First-principles data

alpha-Al2O3 (R-3c), Cl on O's site; r2SCAN (remark: the host may rearrange around Cl_O(-1)); metastable transition level above valence band (0/-1) 6.64 eV
monoclinic HfO2, defect pair of the hydrogen interstitial and sulfur at the oxygen position; r2SCAN (remark: S_O–H_i(+7) is lower with its parts further apart; S_O–H_i(+7) may not be converged; a level of S_O–H_i may be missing); metastable transition level above valence band (+7/+6) 0.49 eV
2H-WSe2, defect pair of the hydrogen interstitial and the hydrogen interstitial; r2SCAN; metastable transition level above valence band (+2/+1) 0.60 eV
monoclinic ZrO2 (P2_1/c, monoclinic), defect pair of scandium at the zirconium position and germanium at the zirconium position; HSE06; metastable transition level above valence band (-1/-2) 4.03 eV; metastable transition level below conduction band (-1/-2) 1.18 eV; metastable transition level above valence band (-2/-3) 3.68 eV; metastable transition level below conduction band (-2/-3) 1.52 eV
zinc-blende InP (F-43m), N on P's site next to a vacancy of In; r2SCAN (remark: N_P–v_In can rearrange into a lower defect); metastable transition level above valence band (-1/-2) 0.42 eV
HfZrO4 (Pc), vacancy of O next to a vacancy of O, an ordered alloy; HSE06; metastable transition level above valence band (+4/+3) 3.76 eV; metastable transition level below conduction band (+4/+3) 1.82 eV; metastable transition level above valence band (+3/+2) 3.58 eV; metastable transition level below conduction band (+3/+2) 2.00 eV; metastable transition level above valence band (0/-1) 4.98 eV; metastable transition level below conduction band (0/-1) 0.60 eV
CdTe, defect pair of a cadmium vacancy and phosphorus at the tellurium position; r2SCAN (remark: the host may rearrange around P_Te–v_Cd(+1); P_Te–v_Cd can rearrange into a lower defect); metastable transition level above valence band (+2/+1) 0.01 eV
cubic Y2O3, defect pair of the hydrogen interstitial and nitrogen at the oxygen position; HSE06; metastable transition level above valence band (+3/+2) 1.28 eV; metastable transition level below conduction band (+3/+2) 4.37 eV; metastable transition level above valence band (+2/+1) 1.38 eV; metastable transition level below conduction band (+2/+1) 4.28 eV; metastable transition level above valence band (+1/0) 1.08 eV; metastable transition level below conduction band (+1/0) 4.58 eV